Simulation summary

Within RPBE ΔSCF on r2SCAN+rVV10 geometries, a surface W atom (bonded to 2 O and 10 W, and to Cl of the adsorbate; 1.1 Å below the adsorbate-free surface's top heavy atom) beside reacted SiMe3Cl (split into C3H9Si (on O) and Cl (on W)) on W(110), with half a layer of O in threefold hollows (2×1) (coverage 0.88 per nm²) (remark: its lab check passed, but had no case like this; other products may be lower) is found to have an E_B(W 4f7/2) (E_F = 0, calibrated to one experimental line) of 31.83 eV and a W 4f7/2 CLS relative to the substrate component of 0.43 eV.
Ge on the As site in AlAs (charge +1, 2 unpaired electrons, no free-carrier scattering, 1e20 defects/cm³) was studied in HSE06 (partly with r2SCAN force constants) + T-matrix and Boltzmann transport (remark: the same calculation in r2SCAN missed its lab check on dopants that give free carriers; the defect's scattering is probably a little low; leaves out scattering by the defect's spin or reorientation; rough, as its electronic state depends on the k-points), where its phonon heat conductivity at a temperature of 200 K equals 42.5 W/mK, its phonon heat conductivity at a temperature of 400 K equals 26.0 W/mK and its phonon heat conductivity at a temperature of 600 K equals 19.4 W/mK.